Calculated properties

Task: estimate the ωB97M-V/SMD//B3LYP-D4 with no outer waters result for the aqueous conversion of [CuBr2(H2O)3] (square pyramidal, doublet) to [CuBr2(H2O)4] (octahedral, doublet) (balancing H2O in the liquid state) (remark: not checked against measurements).
Answer: standard ΔG at 25 °C 10.7 kJ mol⁻¹

Q: What does ωB97M-V/SMD//B3LYP-D4 with 12 explicit outer waters and a learned potential's vibrations give for the aqueous conversion of [Ca(C2H4O7P2)(H2O)5]²⁻ (capped octahedral, singlet, ligand bound by 2 phosphoryl O, protonated at alcohol O) to [Ca(C2H4O7P2)(H2O)5]²⁻ (pentagonal bipyramidal, singlet, ligand bound by 2 phosphoryl O, protonated at alcohol O) (ligand, in any protonation state: 1-hydroxyethane-1,1-diphosphonate) (remark: not checked against measurements; unsure by about 10 kJ/mol)?
A: The standard ΔG at 25 °C is 9.0 kJ mol⁻¹.

Task: estimate the LC-ωPBE-D3(BJ)/SMD//B3LYP-D4 with no outer waters result for the aqueous conversion of [Ga(C5H8NO2)(H2O)4]²⁺ (octahedral, singlet, ligand bound by 1 amine N and 1 carboxyl O) to [Ga(C5H9NO2)(OH)(H2O)4]²⁺ (octahedral, singlet, ligand bound by 1 carboxyl O, protonated at amine N) (balanced by liquid water; ligand, in any protonation state: L-prolinate) (remark: not checked against measurements).
Answer: standard ΔG at 25 °C 8.7 kJ mol⁻¹

Q: What does r²SCAN-D4/SMD//B3LYP-D4 with no outer waters give for the aqueous conversion of [TiO(C2H3NO2)(OH)2]²⁻ (distorted square pyramidal, singlet, ligand bound by 1 O on N and 1 carbonyl O) to [TiO(C2H4NO2)(OH)3]²⁻ (octahedral, singlet, ligand bound by 1 O on N and 1 carbonyl O, protonated at amide N) (balanced by liquid water; ligand, in any protonation state: acetohydroxamate) (remark: not checked against measurements)?
A: The standard ΔG at 25 °C is 24.3 kJ mol⁻¹.

Q: What does r²SCAN-D4/SMD//B3LYP-D4 with no outer waters give for the aqueous conversion of [AsO2(HPO4)(OH)]²⁻ (tetrahedral, singlet, ligand bound by 1 phosphoryl O, protonated at phosphoryl O) to [AsO(HPO4)(OH)3]²⁻ (trigonal bipyramidal, singlet, ligand bound by 1 phosphoryl O, protonated at phosphoryl O) (balanced by liquid water; ligand, in any protonation state: phosphate) (remark: not checked against measurements)?
A: The standard ΔG at 25 °C is 17.6 kJ mol⁻¹.

Q: What does ωB97M-V/SMD//B3LYP-D4 with 12 explicit outer waters and a learned potential's vibrations give for the aqueous conversion of [Sn(C3H4N2)2(H2O)3]²⁺ (square pyramidal, singlet, ligand bound by 2 ring N, protonated at ring N ×2) to [Sn(C3H4N2)2(H2O)2]²⁺ (seesaw, singlet, ligand bound by 2 ring N, protonated at ring N ×2) (balanced by liquid water; ligand, in any protonation state: pyrazole) (remark: not checked against measurements; unsure by about 10 kJ/mol; a structure keeps a stray imaginary mode)?
A: The standard ΔG at 25 °C is 14.0 kJ mol⁻¹.

Task: estimate the LC-ωPBE-D3(BJ)/SMD//B3LYP-D4 with no outer waters result for the aqueous conversion of [Mo(C2H4NO2)(OH)3(H2O)] (distorted octahedral, triplet, ligand bound by 1 amine N and 1 carboxyl O) to [MoO(C2H4NO2)(OH)(H2O)2] (octahedral, singlet, ligand bound by 1 amine N and 1 carboxyl O) (balanced by liquid water; ligand, in any protonation state: glycinate) (remark: not checked against measurements).
Answer: standard ΔG at 25 °C 31.1 kJ mol⁻¹

Q: What does ωB97M-V/SMD//B3LYP-D4 with no outer waters give for the aqueous conversion of [Ba(H2O)9]²⁺ (tricapped trigonal prismatic, singlet) to [Ba(H2O)8]²⁺ (square antiprismatic, singlet) (balancing H2O in the liquid state) (remark: not checked against measurements)?
A: The standard ΔG at 25 °C is -0.6 kJ mol⁻¹.

Task: estimate the r²SCAN-D4/SMD//B3LYP-D4 with no outer waters result for the aqueous conversion of [Fe(C4H5NO4)(H2O)3]⁺ (distorted octahedral, sextet, ligand bound by 1 amine N and 2 carboxyl O) to [Fe(C4H5NO4)(H2O)3]⁺ (octahedral, sextet, ligand bound by 1 amine N and 2 carboxyl O) (ligand, in any protonation state: iminodiacetate) (remark: not checked against measurements).
Answer: standard ΔG at 25 °C 1.6 kJ mol⁻¹

Q: What does r²SCAN-D4/SMD//B3LYP-D4 with no outer waters give for the aqueous conversion of [Ru(C2O4)3]³⁻ (octahedral, doublet, ligand bound by 6 carboxyl O) to [Ru(C2O4)3(H2O)]³⁻ (octahedral, doublet, ligand bound by 5 carboxyl O) (balanced by liquid water; ligand, in any protonation state: oxalate) (remark: not checked against measurements)?
A: The standard ΔG at 25 °C is 32.6 kJ mol⁻¹.

Q: What does r²SCAN-D4/SMD//B3LYP-D4 with no outer waters give for the aqueous conversion of [CeF3(H2O)4] (distorted pentagonal bipyramidal, doublet) to [CeF3(H2O)3] (octahedral, doublet) (balanced by liquid water) (remark: not checked against measurements; Ce's f orbital was held fixed, which can move it by several kJ/mol)?
A: The standard ΔG at 25 °C is -1.9 kJ mol⁻¹.

Q: What does r²SCAN-D4/SMD//B3LYP-D4 with no outer waters give for the aqueous conversion of [RuO2(C6H6O7)(H2O)] (trigonal bipyramidal, triplet, ligand bound by 1 alcohol O and 1 carboxyl O, protonated at carboxyl O ×2) to [RuO2(C6H6O7)(H2O)2] (octahedral, triplet, ligand bound by 1 alcohol O and 1 carboxyl O, protonated at carboxyl O ×2) (balanced by liquid water; ligand, in any protonation state: citrate) (remark: not checked against measurements)?
A: The standard ΔG at 25 °C is 14.2 kJ mol⁻¹.

Task: estimate the r²SCAN-D4/SMD//B3LYP-D4 with no outer waters result for the aqueous conversion of [WF(OH)3(H2O)2] (distorted octahedral, triplet) to [WF(OH)3(H2O)] (trigonal bipyramidal, triplet) (balancing H2O in the liquid state) (remark: not checked against measurements).
Answer: standard ΔG at 25 °C 0.9 kJ mol⁻¹

Q: What does ωB97M-V/SMD//B3LYP-D4 with 12 explicit outer waters and a learned potential's vibrations give for the aqueous conversion of [La(C2H4NO2)(OH)(H2O)6]⁺ (square antiprismatic, singlet, ligand bound by 1 carboxyl O) to [La(C2H4NO2)(OH)(H2O)5]⁺ (capped trigonal prismatic, singlet, ligand bound by 1 carboxyl O) (balanced by liquid water; ligand, in any protonation state: glycinate) (remark: not checked against measurements; unsure by about 10 kJ/mol)?
A: The standard ΔG at 25 °C is 8.0 kJ mol⁻¹.

Q: What does LC-ωPBE-D3(BJ)/SMD//B3LYP-D4 with no outer waters give for the aqueous conversion of [Ag(C2H3N3)2]⁺ (linear, singlet, ligand bound by 2 ring N, protonated at ring N ×2) to [Ag(C2H3N3)2(H2O)]⁺ (T-shaped, singlet, ligand bound by 2 ring N, protonated at ring N ×2) (balanced by liquid water; ligand, in any protonation state: 1,2,4-triazole) (remark: not checked against measurements)?
A: The standard ΔG at 25 °C is 9.7 kJ mol⁻¹.

Task: estimate the r²SCAN-D4/SMD//B3LYP-D4 with no outer waters result for the aqueous conversion of [Hf(C2O4)3(H2O)2]²⁻ (square antiprismatic, singlet, ligand bound by 6 carboxyl O) to [Hf(C2O4)3(H2O)]²⁻ (capped octahedral, singlet, ligand bound by 6 carboxyl O) (balanced by liquid water; ligand, in any protonation state: oxalate) (remark: not checked against measurements).
Answer: standard ΔG at 25 °C 10.6 kJ mol⁻¹